Computed values

Compound	System	Method	Remark	Isotropic part of the ¹⁷O hyperfine tensor [MHz]	Electron–nuclear dipolar coupling constant T for ¹⁷O (A∥ = A_iso + 2T) [MHz]	C_Q(¹⁷O) [MHz]	net spin within the atom's Voronoi cell [electrons]
m-HfO₂	fluorine substitutional on oxygen next to a tin substitutional on hafnium (F_O–Sn_Hf), charge 0, spin 1/2, on the O site with 3 Hf at a mean 2.08 Å, about C1 symmetry, nucleus: O with 3 Hf at 2.09 to 2.20 Å, 2.55 Å from the atom with the most spin	DD-PBE0 on HSE06 geometries	this charge is never the stable one	-54.0	-9.44	0.98	0.072